DFT results

Formula & Symmetry & Case & Functional & Remark & Result & measured \\
\hline
AgZnGaSe3 & Cm & (010) surface, 10.0 Å film & PBEsol+D3(BJ) & - & E$_{vac}$ − E$_{VBM}$ 5.55 eV & - \\
ZrSnS3Se & P3m1 & - & RS-DDH & - & computed maximum bandgap in the neighbourhood of the Fermi energy 1.181 eV; computed HOMO-LUMO energy gap ΔE$_{HL}$ 1.181 eV & - \\
intermetallic Li$_2$RhGa & F$\bar{4}$3m & - & PBEsol & doubtful: two programs disagree under PBEsol & refractive index at 193 nm 1.192 & - \\
manganese iron germanide (Mn$_3$Fe$_3$Ge$_2$) & P$\bar{6}$m2 & substitutional Al impurity at the Ge site (site 1 of 2), 1/6 substitution & SOGGA11 & - & D(E) averaged from about 0.4 eV below to about 0.4 eV above E$_F$ 1.250 states/eV per atom; spin polarization P close to the Fermi level 2.99 %; total spin moment m$_s$ of the cell 33.73 μB; maximum site-projected spin moment 1.904 μB & - \\
scandium silicide (Sc$_5$Si$_6$) & P2/m & substitutional Zr impurity at the Sc site (site 2 of 3), 1/20 substitution & r2SCAN & - & cell parameter a 3.704 Å; lattice parameter b 3.937 Å; c-axis length 13.51 Å; ⟨d$_{NN}$⟩ (dopant site, 7-fold coordination) 2.764 Å; change in average atomic volume -0.121 % & - \\
trigonal barium silicide & - & (10$\bar{1}$1) face, 11.6 Å thick & rMS-RPBEl & - & work function 2.78 eV & - \\
cobalt silicide (Co$_8$Si) & I4/mmm & (110) face, 10.4 Å thick & PBEsol & - & work function 4.88 eV & - \\
MgCu$_2$SiSe$_4$ & Pmn2$_1$ & substitutional Sb impurity at the Se site (site 1 of 3), 1/16 substitution & r²SCAN+rVV10 & - & total spin moment m$_s$ of the cell 0.929 μB; maximum site-projected spin moment 0.156 μB & - \\
IrCuO4 & I41md & - & PBEsol & without LO-TO splitting & ω$_{max}$(Γ) 767 1/cm & - \\
intermetallic Mo$_4$Rh$_5$Zn & P4/mmm & (101) face, 10.8 Å thick & HSE06 & - & work function 4.14 eV & - \\
TaW2Mo & Imm2 & (010) surface, 6.7 Å film & optB86b-vdW & doubtful & D(E) averaged from about 0.2 eV below to about 0.2 eV above E$_F$ 0.999 states/eV per atom & - \\
Ga$_5$Al$_3$Se$_4$S$_4$ & P3m1 & substitutional P impurity at the S site (site 1 of 4), 1/12 substitution & r²SCAN+rVV10 & doubtful: it includes the strain energy of another functional's geometry & energy of substitution 2.10 eV & - \\
G-phase MnAl$_{12}$ & - & substitutional Cr impurity at the Al site, 1/24 substitution & HSE06 & - & spin polarization P close to the Fermi level -13.71 %; maximum site-projected spin moment 3.790 μB & - \\
WSTe & - & Nb substituting for W (6-fold site) in a sheet, 1 in 12 & PBEsol & - & energy of substitution -0.90 eV & - \\
Ni3Si & Pm-3m & Ir substituting for Ni, 1 in 24 & OFR2 & - & D(E) averaged from about 0.4 eV below to about 0.4 eV above E$_F$ 0.670 states/eV per atom & - \\
zirconium iridium germanide (ZrIrGe) & Pnma & - & SevenNet-0 (machine-learned potential) & - & volume 17.1 Å³ per atom & - \\
intermetallic V$_2$CoAl & I4/mmm & - & PBEsol & - & D(E) averaged from about 0.4 eV below to about 0.4 eV above E$_F$ 0.930 states/eV per atom; spin polarization P close to the Fermi level 0.59 %; maximum site-projected spin moment 0.349 μB & - \\
Au4In3Sb & I4/mmm & neutral Au vacancy (next to 5 In and 1 Sb), 32-atom cell & PBEsol & doubtful & D(E) averaged from about 0.4 eV below to about 0.4 eV above E$_F$ 0.353 states/eV per atom & - \\
potassium chromium hydride (K$_3$CrH$_6$) & Fm$\bar{3}$m & neutral Cr self-interstitial, 40-atom supercell & r²SCAN+rVV10 & - & total spin moment m$_s$ of the cell 18 μB; maximum site-projected spin moment 4.045 μB & - \\
intermetallic MoPt & P4/mmm & - & r2SCAN & - & cell parameter a 2.706 Å; c-axis length 4.137 Å; D$_{calc}$ 15.95 g/cc; average nearest-neighbour interatomic distance 2.706 Å; minimum interatomic distance 2.706 Å & MoPt (phase not stated): density 15.7 g/cm³ (approximate) \\
selenium monosulfide & P2$_1$2$_1$2$_1$ & substitutional Cl impurity at the Se site (site 2 of 2), 1/16 substitution & r²SCAN+D4 & doubtful: it includes the strain energy of another functional's geometry & energy of substitution 0.30 eV & - \\
Ba4TeSe3S4 & Cm & - & r²SCAN+D3(BJ) & - & ΔE$_f$ -1.63 eV atom⁻¹ & - \\
HgZnC$_4$N$_4$S$_4$ & P1 & neutral vacancy on the N sublattice, 28-atom supercell & r2SCAN & - & average outward breathing displacement of the defect's nearest neighbours -0.783 Å; maximum atomic displacement in the host lattice 0.878 Å & - \\
intermetallic TiNbMnRu & P4mm & (110) face, 19.3 Å thick & r2SCAN & - & computed E$_g$ 0.00 eV & - \\
Cs2HgSnTe4 & I-42m & (100) surface, 13.5 Å slab & HSE06 & - & average nearest-neighbour interatomic distance 3.043 Å; geometric slab thickness excluding atomic radii 12.22 Å; minimum interatomic distance 2.761 Å & - \\
PdAu2Sn6 & C2/m & (100) surface, 20.2 Å film & PBEsol & - & D(E) averaged from about 0.2 eV below to about 0.2 eV above E$_F$ 0.481 states/eV per atom & - \\
silver copper aluminum selenide (AgCuAl$_2$Se$_4$) & I$\bar{4}$2m & - & PBEsol & - & volume 22.6 Å³ per atom & - \\
spinel cadmium indium oxide & Fd$\bar{3}$m & substitutional Zn impurity at the In site, 1/16 substitution & r2SCAN & - & total spin moment m$_s$ of the cell 1 μB; maximum site-projected spin moment 0.117 μB & - \\
manganese antimonide (Mn$_3$Sb$_2$) & R$\bar{3}$m & - & r2SCAN & doubtful; without LO-TO splitting & ω$_{max}$(Γ) 224 1/cm & - \\
titanium indium tin carbide (Ti$_4$InSnC$_2$) & P$\bar{6}$m2 & (11$\bar{2}$0) face, 4.7 Å thick & r²SCAN+SOC & - & work function 3.68 eV & - \\
In$_2$Al$_2$N$_3$P & P3m1 & (11$\bar{2}$0) face, 5.1 Å thick & r2SCAN & - & E$_{vac}$ − E$_{VBM}$ 5.22 eV & - \\
Hg3ZnSe2Te2 & Pm & neutral Hg vacancy (site 2 of 3), 32-atom cell, from the pure elements & vdW-DF3-opt2 & - & formation energy E$_f$ 0.62 eV & - \\